{"compound": "cubic TaC", "space_group": "Fm-3m", "system": "bound F–vacancy pair, with the vacancy on the C site,, F coordination: 6 Ta + 12 C", "method": "PBEsol on rescaled r2SCAN geometries", "remark": "not checked against measurements", "binding energy of interstitial fluorine to the vacancy excluding ZPE (positive for attraction) [eV]": 4.63, "Eb(F–vacancy) for interstitial F (positive = bound, incl. r²SCAN ZPE) [eV]": 4.66}
{"compound": "adsorbate-free Si(001)-(2×1)", "system": "reaction NH3(g) → NH2* + H* (dissociative adsorption) at neighbouring atoms of two dimers in one row (bare Si and bare Si), periodic surface cell, 2.36 nm²", "method": "transition-state theory on HSE06-D3(BJ)//r2SCAN+rVV10", "remark": "r2SCAN+rVV10 missed its lab check on barriers; the path was followed in a higher electronic state", "log10 of the rate coefficient in s⁻¹ for crossing the barrier out of the adsorbed state at 1000 °C": 8.4}
{"compound": "enol-Hacac/Co(0001) (clean surface)", "system": "1.19 intact molecules per nm²", "method": "r2SCAN+rVV10", "net QTAIM charge of the adsorbate [e]": -0.76, "adsorbate-induced work function change [eV]": -1.09, "absolute Hirshfeld spin moment of the adsorbate [Bohr magnetons]": 0.31}
{"compound": "w-AlN:B with B at 25% of cation sites", "system": "fully relaxed, one Al36B12N48 SQS, uniform switching through the layered hexagonal (P6_3/mmc) structure", "method": "r2SCAN+rVV10", "spontaneous polarisation along c, taken as half the switched charge [μC/cm²]": 145.0, "mean distance moved by the anions relative to the cations [Å]": 1.121, "effective charge of an anion over its travel [e]": -2.97}